Computed values

OH-terminated α-cristobalite SiO$_2$(101) (4.9 single silanols/nm²), etch step (*O)3SiF + HF(g) + HF(g) → (*O)2SiF2 + *OH + HF(g) (HF breaking the Si-O back bond, with a second HF as the proton's relay), A = 1.63 nm² per surface cell / transition-state theory on ωB97M-V//r²SCAN+rVV10 (remark: r2SCAN+rVV10 missed its lab check on barriers) / log10 of the rate constant of crossing the barrier in s⁻¹ (from the adsorbed state, 25 °C): -12.3 / log10 of the rate constant of crossing the barrier in s⁻¹ (from the adsorbed state, 250 °C): -1.9 / log10 of the rate constant of crossing the barrier in s⁻¹ (from the adsorbed state, 600 °C): 3.6